First-principles data

Formula; Case; Theory; Remark; Result
the reaction CCHCCHCHCC* → CHCCHCHCC* + C* on Ru(10-11); -; rev-vdW-DF2; this method missed its lab check; intrinsic activation energy of the surface step, from the adsorbed reactant 0.95 eV
S diffusion along the Σ3 (111)[1-10] symmetric tilt grain boundary in fcc Cu; -; RPBE; the same calculation in r2SCAN missed its lab check; "Arrhenius activation energy for diffusion along [1-10], including any point-defect formation term 1.27 eV; Arrhenius activation energy for diffusion along [11-2], including any point-defect formation term 1.27 eV; activation energy in the easiest direction minus the bulk value -0.01 eV; segregation-corrected activation energy difference, Q_gb + E_seg − Q_bulk (easiest direction) -0.02 eV"
Si(111) surface with H termination; "reaction Si3H8(g) + H* → SiH3* + Si2H6(g) (exchange with a surface group; the molecule's Si atom gives one of its own H atoms to the leaving group, and takes the surface's) at a surface Si atom, slab model with a 1.15 nm² lateral cell"; ωB97M-V//r2SCAN+rVV10; "not checked against measurements; a higher saddle may lie on the way"; "surface reaction barrier from the adsorbed reactant, E_act 1.78 eV; TS energy vs. separated reactants 1.38 eV; ΔE‡_rev (adsorbed products) 2.01 eV; overall energy barrier including desorption (largest rise from any state to a later one) 1.78 eV"
hydroxylated monoclinic HfO₂(-111) surface (2.3 terminal OH/nm², 2.3 bridging OH/nm²); "Ru atom (in C8H8O2Ru; bonded to 6 C, and to O of the surface) of the adsorbed product of the step Ru(chd)(CO)3 → Ru(chd)(CO)2* + CO (chd = 1,3-cyclohexadiene), coverage = 0.76/nm2"; PBEsol ΔSCF on r2SCAN+rVV10 geometries; "its lab check passed, but had no case like this; its calibration, in a metal, may not carry over; the product may have lower forms; less sure for a transition metal in a compound"; Ru 3d5/2 XPS binding energy referred to the vacuum level of the surface before adsorption and calibrated to a single measured peak 286.07 eV
amorphous In-Ga-Zn-O (In:Ga:Zn = 1:3:6); O atom (bonded to 2 Ga and 2 Zn at 1.90 to 2.12 Å), defect-free, melt-quenched sample 4; HSE06 on r2SCAN geometries; "such values missed their lab check; a learned potential made the glass; the sign means little, as η is near 1"; oxygen-17 quadrupolar coupling C_Q 2.27 MHz
gaseous InMe3(C2H4); name: (ethylene)trimethylindium; ωB97X-D3(BJ); -; "q_Hirshfeld(In) 0.51 e; net Hirshfeld charge of each methyl (CH3) ligand -0.22 e; net charge on the bound ethylene molecule from Hirshfeld population analysis 0.15 e"
α-cristobalite SiO₂(101) with 4.9 Q³ silanols/nm²; "N atom (in C12H34HfN4; bonded to 2 C and Hf; one of 2 alike) of reacted Hf(NEtMe)4 (turned into C12H34HfN4 (with H2 from the slab, on O)), coverage = 0.61/nm2"; PBEsol ΔSCF on r2SCAN+rVV10 geometries; "its lab check passed, but had no case like this; other products may be lower"; N 1s XPS binding energy referred to the vacuum level of the surface before adsorption and calibrated to a single measured peak 403.95 eV
abstraction reaction WOCl₄ + H → WOCl₃ + HCl in the gas phase; -; r2SCAN-D4//ωB97X-D3(BJ); "the same calculation in ωB97M-V missed its lab check on activation energies; strong spin-orbit coupling is left out"; enthalpy barrier at 298 K with respect to the free reactants on the doublet potential energy surface -15.7 kJ mol⁻¹
low-density amorphous InGaZnO₄ (4.75 g/cm³); "Zn atom (bonded to 3 O; 3.23 Å from the defect) at an O vacancy (charge +2; the missing O was bonded to 1 In, 1 Ga and 1 Zn; nearest metals Zn at 2.0 Å, In at 2.3 Å, Ga at 2.9 Å, Zn at 3.2 Å and Ga at 3.3 Å)"; HSE06 on r2SCAN geometries; "such values missed their lab check; a learned potential made the glass"; ⁶⁷Zn quadrupolar coupling constant C_Q 51.3 MHz
gas-phase dissociative electron attachment e⁻ + InMe2(OMe) → InMe2⁻ + OCH3; -; r2SCAN-D4//ωB97X-D3(BJ); not checked against measurements; thermodynamic energy threshold E_thr at 0 K 1.99 eV
amorphous Al2O3 with 7.2 OH per nm²; "surface Al atom (bonded to 4 O, and to Br of the adsorbate; 1.4 Å below the adsorbate-free surface's top heavy atom) beside reacted SiBr4 (split into Br3HOSi (with OH from the slab, with no bond to the surface) and Br (on Al)), coverage 0.90 per nm²"; PBEsol ΔSCF on r2SCAN+rVV10 geometries; "its lab check passed, but had no case like this; one small patch, and a learned potential made the glass; the surface is metastable, as it has a lower form; its calibration, in a metal, may not carry over; other products may be lower"; Al 2p3/2 XPS binding energy referred to the vacuum level of the surface before adsorption and calibrated to a single measured peak 79.44 eV
transition state for gas-phase oxidative addition of CH₃CH₂I to RhCl(PF₃) to give Rh(C₂H₅)ClI(PF₃); triplet pathway; ωB97X-D3(BJ); -; "r(C–I) for the bond being broken 2.49 angstrom; MBO(C–I) for the breaking bond 0.52; interatomic distance R(Rh-C) of the incipient bond 2.12 angstrom; Mayer bond order of the forming Rh-C bond 0.59; interatomic distance R(Rh-I) of the incipient bond 2.63 angstrom; Mayer bond order of the forming Rh-I bond 0.78"
amorphous In-Ga-Zn-O (In:Ga:Zn = 4:2:3); "O atom (bonded to 2 In and 1 Zn; 2.97 Å from the defect) at an O vacancy holding one H (charge +1; as H on metal; the missing O was bonded to 2 In and 2 Zn; nearest metals Zn at 1.8 Å, Zn at 1.9 Å, In at 2.0 Å, In at 2.6 Å and In at 3.7 Å)"; HSE06 on r2SCAN geometries; "such values missed their lab check; a learned potential made the glass"; oxygen-17 quadrupolar coupling C_Q -5.36 MHz
isolated Zn atom on a suspended pristine 1H-MoTe₂ monolayer; -; rev-vdW-DF2 on r2SCAN+rVV10 geometries; the same calculation in r2SCAN+rVV10 missed its lab check; "binding energy at the most stable site, relative to the free atom (positive = bound) 0.14 eV; E_TS − E_free atom for penetration through the sheet 2.13 eV"
CH₃C(CH₃)NCCH on the Co/Si-terminated (100) surface of CoSi; -; optB88-vdW//rev-vdW-DF2; the same calculation in rev-vdW-DF2 missed its lab check on binding energies; "adsorption free energy in the harmonic approximation at 200 °C and 10 Pa -1.02 eV; adsorption free energy in the harmonic approximation at 300 °C and 10 Pa -0.71 eV; adsorption free energy in the harmonic approximation at 400 °C and 10 Pa -0.40 eV"
clean W(110) surface; "reaction MoOF4 → MoF4* + O* at a full inhibitor layer of aniline (bound by aniline → C6H6N* + ½ H2; 2.0 per nm²), at a gas pressure of 10 Pa, in a 1.48 nm² simulation cell"; transition-state theory on rev-vdW-DF2//r2SCAN+rVV10; "not checked against measurements; with estimated vibrations"; "log10(net TOF / s⁻¹) at 250 °C, without competing reactions 4.2; log10(net TOF / s⁻¹) at 400 °C, without competing reactions 3.9; log10(net TOF / s⁻¹) at 550 °C, without competing reactions 3.5"